{"compound": "ScGe2", "space_group": "Cmcm", "method": "HISS", "near-Fermi-level density of states (DOS, window half-width ≈ 0.2 eV) [states/eV per atom]": 0.292}
{"compound": "Ta4W5(101) surface", "space_group": "I4/mmm", "system": "6.1 Å thick", "method": "DFT-HSE06", "near-Fermi-level density of states (DOS, window half-width ≈ 0.2 eV) [states/eV per atom]": 0.567}
{"compound": "W3Mo2Ni(010) surface", "space_group": "Amm2", "system": "4.8 Å thick", "method": "DFT-r2SCAN", "near-Fermi-level density of states (DOS, window half-width ≈ 0.2 eV) [states/eV per atom]": 1.146}
{"compound": "FeRhCu2(100) surface", "space_group": "I-4m2", "system": "5.5 Å thick", "method": "DFT-PBEsol", "near-Fermi-level density of states (DOS, window half-width ≈ 0.2 eV) [states/eV per atom]": 0.844, "spin polarization around the Fermi energy [%]": -54.74, "largest atomic spin magnetic moment [Bohr magnetons]": 3.159}
{"compound": "Ta2W3", "space_group": "R-3m", "method": "DFT-HSE06", "near-Fermi-level density of states (DOS, window half-width ≈ 0.2 eV) [states/eV per atom]": 0.354}
{"compound": "Mg2ZnSi", "system": "(010)-oriented film, ca. 8 Å thick, in the ordered crystal's own setting, outermost Mg sites occupied by Ca", "method": "DFT-PBEsol", "near-Fermi-level density of states (DOS, window half-width ≈ 0.2 eV) [states/eV per atom]": 0.487}
{"compound": "Sc3Ir2Cu(100) surface", "space_group": "Cmmm", "system": "4.6 Å thick", "method": "DFT-PBEsol", "near-Fermi-level density of states (DOS, window half-width ≈ 0.2 eV) [states/eV per atom]": 0.841}
{"compound": "AlB2P2As", "system": "(100)-oriented film, ca. 9 Å thick, in the ordered crystal's own setting, outermost As sites occupied by N", "method": "mTASK", "near-Fermi-level density of states (DOS, window half-width ≈ 0.2 eV) [states/eV per atom]": 0.080}
{"compound": "CoNi2Al4(0001) surface", "space_group": "R-3m", "system": "6.5 Å thick", "method": "DFT-r2SCAN", "near-Fermi-level density of states (DOS, window half-width ≈ 0.2 eV) [states/eV per atom]": 0.281}
{"compound": "Mo2RhNi", "space_group": "Pmmm", "method": "DFT-PBEsol", "near-Fermi-level density of states (DOS, window half-width ≈ 0.2 eV) [states/eV per atom]": 0.783, "mean carrier speed at the Fermi energy [10⁵ m/s]": 3.502, "Hill-averaged shear modulus G_H [GPa]": 130.6, "Young's modulus E in the Hill approximation [GPa]": 339.0, "VRH Poisson's ratio": 0.298, "longitudinal wave velocity of the polycrystalline aggregate [km/s]": 6.466}
{"compound": "AuBi", "system": "(10-10)-oriented film, approximately 12 Å thick", "method": "DFT-HSE06", "near-Fermi-level density of states (DOS, window half-width ≈ 0.2 eV) [states/eV per atom]": 0.334}
{"compound": "YScCr2O8(100) surface", "space_group": "I-4m2", "system": "3.5 Å thick", "method": "DFT-r2SCAN", "near-Fermi-level density of states (DOS, window half-width ≈ 0.2 eV) [states/eV per atom]": 0.317, "spin polarization around the Fermi energy [%]": 100, "largest atomic spin magnetic moment [Bohr magnetons]": 0.898}
{"compound": "Mg2Ag2In", "space_group": "P4/mbm", "method": "mBEEF", "remark": "doubtful", "near-Fermi-level density of states (DOS, window half-width ≈ 0.2 eV) [states/eV per atom]": 0.222}
{"compound": "Ti2NbZn3(110) surface", "space_group": "P4/mmm", "system": "7.9 Å thick", "method": "DFT-PBEsol", "near-Fermi-level density of states (DOS, window half-width ≈ 0.2 eV) [states/eV per atom]": 1.114}
{"compound": "Mg5Rh6Te(010) surface", "space_group": "Cmmm", "system": "6.6 Å thick", "method": "BEEF-vdW", "near-Fermi-level density of states (DOS, window half-width ≈ 0.2 eV) [states/eV per atom]": 0.557}
{"compound": "Co2NiCu2", "space_group": "R-3m", "system": "(10-11) surface, 6.4 Å film", "method": "vdW-DF2", "near-Fermi-level density of states (DOS, window half-width ≈ 0.2 eV) [states/eV per atom]": 1.020, "spin polarization around the Fermi energy [%]": -70.37, "largest atomic spin magnetic moment [Bohr magnetons]": 1.868}